{"formula": "a-SiO2 (4.1 OH/nm²)", "case": "reaction O-H* + Ru(tmm)(CO)3 → O-Ru(CO)3(tmm·H)* (Ru(tmm)(CO)3 = tricarbonyl(trimethylenemethane)ruthenium) at a full inhibitor layer of phenylphosphonic acid (bound by PhPO3H2 + OH* → PC6H6O3* + H2O; 3.4 per nm²), less one molecule per cell,, 1.45 nm² cell", "xc": "r2SCAN+rVV10", "remark": "one patch of a glass that a learned potential made; the slab has a lower form", "atoms-in-molecules (AIM) charge of the reacting O atom at the transition state [e]": -1.51, "atoms-in-molecules (AIM) charge of the reacting H atom at the transition state [e]": 0.37, "atoms-in-molecules (AIM) charge of the reacting Ru atom at the transition state [e]": 0.95, "atoms-in-molecules (AIM) charge of the reacting C atom at the transition state [e]": -0.29}
{"formula": "amorphous HfO2 with 6.7 OH per nm²", "case": "reaction O-H* + HfCpCl3 → O-HfCl3* + CpH (HfCpCl3 = trichloro(cyclopentadienyl)hafnium) at a full inhibitor layer of butanethiol (bound by BuSH + OH* → C4H9S* + H2O; 3.3 per nm²), less one molecule per cell,, 1.19 nm² cell", "xc": "r2SCAN+rVV10", "remark": "one patch of a glass that a learned potential made", "atoms-in-molecules (AIM) charge of the reacting O atom at the transition state [e]": -1.27, "atoms-in-molecules (AIM) charge of the reacting H atom at the transition state [e]": 0.39, "atoms-in-molecules (AIM) charge of the reacting Hf atom at the transition state [e]": 2.47, "atoms-in-molecules (AIM) charge of the reacting C atom at the transition state [e]": -0.18}